Computed values

Calculations on an O vacancy near the interface of Hf0.5Zr0.5O2/SiO2 on Si(001) (bottom Si(001)/a-SiO2 interface #4, 1.3 Å into the a-SiO2, site bonded to 2 Si) with HSE06 (remark: one site in one model; a metastable level; this method missed its lab check) yield a transition level above valence band of Si (+2/+1) of 0.21 eV, a transition level below conduction band of Si (+2/+1) of 0.92 eV, a transition level above valence band of amorphous Hf0.5Zr0.5O2 (+2/+1) of 3.50 eV, a transition level below conduction band of amorphous Hf0.5Zr0.5O2 (+2/+1) of 1.81 eV, a transition level above valence band of amorphous SiO2 (+2/+1) of 4.00 eV and a transition level below conduction band of amorphous SiO2 (+2/+1) of 3.47 eV.
Calculations on a Si vacancy with added 2 H near the interface of Si4O5N2 on Si(001) (at a depth of 3.4 Å in the Si from interface 1) with r²SCAN (remark: one site in one model; one charge is only metastable; the same calculation in HSE06 missed its lab check) yield a transition level above valence band of Si (+2/+1) of -0.35 eV, a transition level above valence band of Si (+1/0) of -0.24 eV and a transition level above valence band of Si (-1/-2) of 1.08 eV.
Calculations on interstitial oxygen near the interface between HfSiO4 and Si(001) (0.8 Å into the Si from interface 2, the lower (001) face of Si against HfSiO4, bonded to 2 Si at charge 0, bonded to 1 Hf + 1 Si at charge -2) with TASK (remark: one site in one model; one charge is only metastable; includes a wider rearrangement of the stack; the defect moves or rebonds away from this site; its depth differs with its charge; the same calculation in HSE06 missed its lab check) yield a transition level above valence band of Si (-1/-2) of -0.32 eV.
With HSE06, we obtain for the P_Si–H complex near the Si(001)/Si3N4 interface (at a depth of 1.2 Å in the Si from interface 1) (remark: one site in one model; this method missed its lab check) a transition level above valence band of Si (+2/0) of 0.25 eV.
With r²SCAN, we obtain for interstitial H near the SiO2/Si(001) interface with 1.5% in-plane biaxial tension (host a-SiO2, depth from interface 1: 1.2 Å, bonded neighbors: 1 Si at q = +1, 1 H at q = -1) (remark: one site in one model; one charge is only metastable; includes a wider rearrangement of the stack; its rebonding leaves an atom further out short of a bond; the defect moves or rebonds away from this site; not converged with the cell's size; its depth differs with its charge; the same calculation in HSE06 missed its lab check) a transition level above valence band of Si (+1/-1) of 0.73 eV.
With r²SCAN, we obtain for an interfacial O-vacancy–NH complex at the HfO2/Si(001) heterojunction (depth 0.3 Å into a-HfO2 above interface 1, the upper Si(001) face) (remark: one site in one model; a metastable level in HSE06; the passivant doesn't stay bonded at the defect; its rebonding leaves an atom further out short of a bond; the same calculation in HSE06 missed its lab check) a transition level above valence band of Si (-1/-2) of 0.24 eV.